DFT results

r2SCAN+SOC predicts that the (110) face of V9Mo2 intermetallic [C2/m] (4.0-Å-thick slab) has an average DOS within approximately ±0.2 eV of the Fermi level of 1.011 states/eV per atom.

DFT-r2SCAN predicts that a bromine atom occupying a tellurium lattice site in palladium tin telluride Pd6SnTe2 [P31m] (1 out of 12) has an average DOS within approximately ±0.4 eV of the Fermi level of 0.417 states/eV per atom.